Calculated properties

r2SCAN predicts that Li3Se4SnTl [P2, no. 3] has a formation enthalpy of -0.92 eV/atom.

r²SCAN+rVV10 predicts that As3Cs3Na2Rb4 [P-3m1, no. 164] has a formation enthalpy of -0.43 eV/atom.

r2SCAN predicts that Cl4Sc2Zr [P21/m, no. 11] has a formation enthalpy of -1.89 eV/atom.

r²SCAN+rVV10 gives CF2Sc2 [P21/m, no. 11] a formation enthalpy of -2.71 eV/atom.

r²SCAN+U gives FeO4Ti [I41md, no. 109] a formation enthalpy of -2.26 eV/atom.

r²SCAN+U predicts that MnO2Ra [C2/c, no. 15] has a formation enthalpy of -2.31 eV/atom.

r²SCAN+rVV10 predicts that ClLaN [C2/m, no. 12] has a formation enthalpy of -2.04 eV/atom.

PBE predicts that IrMoP [P-62m, no. 189] has a formation enthalpy of -0.50 eV/atom.

PBE predicts that BVO (BiVO4) [Amm2, no. 38] has a formation enthalpy of -1.88 eV/atom.

HSE06 predicts that AgCuF5 [P-1, no. 2] has a formation enthalpy of -1.36 eV/atom.

r²SCAN+rVV10 gives AgLuSe2 [R-3m, no. 166] a formation enthalpy of -1.33 eV/atom.

r2SCAN gives CuO8S2Tl [P-3, no. 147] a formation enthalpy of -1.22 eV/atom.

r²SCAN+U gives Fe2MnO6Tc [R32, no. 155] a formation enthalpy of -1.77 eV/atom.

r²SCAN+rVV10 gives Cs3AgTe [P63/mmc] a formation enthalpy of -0.44 eV/atom.

r2SCAN predicts that As2FeNiSr [I-4m2, no. 119] has a formation enthalpy of -0.69 eV/atom.

r²SCAN+rVV10 gives Cr3Li3Ni2S8 [P-3m1, no. 164] a formation enthalpy of -1.06 eV/atom.

r2SCAN predicts that InRh2Sc2 [P4/mbm, no. 127] has a formation enthalpy of -0.82 eV/atom.

PBE gives AsCrNi [P4/nmm, no. 129] a formation enthalpy of -0.19 eV/atom.

r²SCAN+rVV10 predicts that F5LaSr [P4/mmm, no. 123] has a formation enthalpy of -4.35 eV/atom.

PBE predicts that WSeS [R3m] has a formation enthalpy of -0.69 eV/atom.

PBE gives Na2Sn4Sr [Cmcm, no. 63] a formation enthalpy of -0.23 eV/atom.

r²SCAN+rVV10 predicts that ClPd2Se3 [P-1, no. 2] has a formation enthalpy of -0.41 eV/atom.

r2SCAN gives AgClF [Cmmm, no. 65] a formation enthalpy of -0.89 eV/atom.

r²SCAN+U gives CFeO5Sr2 [Amm2, no. 38] a formation enthalpy of -2.36 eV/atom.